At the r²SCAN on HSE06 geometries level, nickel on the boron site (NiB) in zinc-blende BN (charge +1, spin 1, about Cs symmetry, nucleus: N with 4 B at 1.55 to 1.57 Å, 3.97 Å from the atom with the most spin, mean of 2 alike) shows a quadrupole coupling eQVzz/h of ¹⁴N of -0.19 MHz and a net spin on the atom (in its Voronoi cell) of 0.022 electrons.
At the r²SCAN on HSE06 geometries level, cadmium on the gallium site paired with germanium on the gallium site (CdGa–GeGa) in Ga1 N1 (charge +1, spin 1/2, about C1 symmetry, nucleus: N with 3 Ga at 1.90 to 1.93 Å and 1 Cd at 2.13 Å, 3.54 Å from the atom with the most spin) shows a quadrupole coupling eQVzz/h of ¹⁴N of 0.66 MHz and a net spin on the atom (in its Voronoi cell) of 0.070 electrons.
According to r²SCAN on HSE06 geometries, Se on N's site in beta-Si3N4 (P63/m) (charge -2, spin 1/2, on the N site with 3 Si at a mean 1.74 Å, about C1 symmetry, nucleus: N with 3 Si at 1.71 to 1.79 Å, 1.79 Å from the atom with the most spin) (remark: this charge is never the stable one) has a quadrupole coupling eQVzz/h of ¹⁴N of -2.35 MHz and a net spin on the atom (in its Voronoi cell) of 0.072 electrons.